Computed values

At the DFT-r2SCAN level, NiSmB4 in I4/mmm shows a nearest neighbours (B–B) of 1.71 Å, a nearest neighbours (Ni–B) of 2.09 Å and a nearest neighbours (Sm–B) of 2.79 Å.
According to DFT-r2SCAN, CuIrRh in P4/nmm has a nearest neighbours (Cu–Cu) of 2.47 Å, a nearest neighbours (Rh–Cu) of 2.61 Å and a nearest neighbours (Rh–Ir) of 2.68 Å.
According to r2SCAN+rVV10, Bi4Th3La in Cmmm has a nearest neighbours (Th–Bi) of 3.23 Å and a nearest neighbours (La–Bi) of 3.26 Å.
At the DFT-r2SCAN level, SnAg3Ba2 in Fmmm shows a nearest neighbours (Ag–Ag) of 2.78 Å, a nearest neighbours (Ag–Sn) of 2.78 Å and a nearest neighbours (Ba–Ag) of 3.58 Å.